Calculated properties

## Ir in Fm-3m, randomly placed Mo atoms on Ir sites, 2.9 per 100 lattice sites
DFT (PBEsol) results
typical dNN(Mo–Mo): 4.50 angstrom
typical shortest Mo–Ir distance for each Mo atom: 2.68 angstrom
typical dNN(Ir–Ir): 2.70 angstrom